We ran RPBE on the (001) face of tetragonal ZrMg2 (I4/mmm) and found that its adsorption energy of H by RPBE is -0.24 eV. We ran RPBE on the (11-1) face of monoclinic TiGeSi (C2/c) and found that its adsorption energy of H by RPBE is -0.09 eV, its adsorption energy of OH by RPBE is -0.35 eV and its adsorption energy of H less that of OH by RPBE is 0.25 eV.